DFT results

[r2SCAN+rVV10] Ba2SrAs (R3m): single-crystal elastic constant C11 = 26.7 GPa, single-crystal elastic constant C12 = 9.9 GPa, single-crystal elastic constant C13 = 5.4 GPa, single-crystal elastic constant C33 = 23.7 GPa, single-crystal elastic constant C44 = 2.8 GPa, single-crystal elastic constant C14 = -0.7 GPa
[DFT-r2SCAN] tetragonal Mn5Sb4 (I4/m): 3d-projected local density of states at the Fermi level per eV per manganese atom = 0.22, 5s-projected local density of states at the Fermi level per eV per antimony atom = 0.020, 5p-projected local density of states at the Fermi level per eV per antimony atom = 0.31
[r2SCAN+U] Ce4SiBr6 (Pbam): mean net atomic charge of Ce from Bader analysis = 1.63 e, mean net atomic charge of Si from Bader analysis = -2.06 e, mean net atomic charge of Br from Bader analysis = -0.74 e
[r2SCAN shifted to the HSE06 gap] ThTaN3 (Pm-3m): long-wavelength limit of the optical refractive index n∞ = 3.67, electronic contribution to the dielectric constant = 13.5, refractive index at a wavelength of 589 nm = 3.21, photon energy at which the direct absorption coefficient reaches 1 μm⁻¹ = 0.91 eV, calculated offset of the absorption onset above the band gap = 0.01 eV, photon energy at which the direct absorption coefficient reaches 10 μm⁻¹ = 1.35 eV